Q: What does r2SCAN+rVV10 give for antifluorite Na2Se?
A: The density of states effective mass for electrons is 0.26 m_0, the effective DOS N_c (T = 300 K) is 3.3e+18 per cm³, the CB1–CB2 separation is 4.97 eV, the effective mass of a hole (m*_h) is 2.3 m_0, the hole DOS effective mass is 9.1 m_0 and the valence-band effective DOS at room temperature is 6.9e+20 per cm³.

Q: What does r2SCAN meta-GGA give for HoAlTeO6 in P-31c?
A: The density of states effective mass for electrons is 0.56 m_0, the effective DOS N_c (T = 300 K) is 1.1e+19 per cm³, the CB1–CB2 separation is 0.59 eV, the effective mass of a hole (m*_h) is 3.8 m_0, the hole DOS effective mass is 13 m_0 and the valence-band effective DOS at room temperature is 1.2e+21 per cm³.

Q: What does r2SCAN+rVV10 give for Ba2HgS5 in Pnma?
A: The density of states effective mass for electrons is 1.8 m_0, the effective DOS N_c (T = 300 K) is 5.9e+19 per cm³, the CB1–CB2 separation is 0.00 eV, the effective mass of a hole (m*_h) is 3.7 m_0, the hole DOS effective mass is 4.7 m_0 and the valence-band effective DOS at room temperature is 2.6e+20 per cm³.

Task: estimate the r2SCAN meta-GGA result for SrCaSi in P4/nmm.
Answer: density of states effective mass for electrons 0.58 m_0, effective DOS N_c (T = 300 K) 1.1e+19 per cm³, CB1–CB2 separation 1.07 eV, effective mass of a hole (m*_h) 1.7 m_0, hole DOS effective mass 4.6 m_0 and valence-band effective DOS at room temperature 2.4e+20 per cm³